Calculated properties

SrFeTeO6 [No. 163]
functional: r2SCAN+U
net spin moment: 0.44 Bohr magnetons per atom

Ba4YPu3O12 [Im-3m]
functional: r2SCAN
net spin moment: 0.00 Bohr magnetons per atom

SrLa2MgCo [No. 123]
functional: r2SCAN
net spin moment: 0.00 Bohr magnetons per atom

Fr2NaCoF6 [C2/m]
functional: r2SCAN+U
net spin moment: 0.00 Bohr magnetons per atom

pyrochlore Ce2Ti2O7
functional: r2SCAN+U
net spin moment: 0.18 Bohr magnetons per atom

KLiNp2Br8 [P-1]
functional: r2SCAN+rVV10
net spin moment: 0.67 Bohr magnetons per atom

V3Si [No. 121]
functional: r2SCAN
net spin moment: 0.00 Bohr magnetons per atom

PaFe2B6 [No. 71]
functional: r2SCAN
net spin moment: 0.32 Bohr magnetons per atom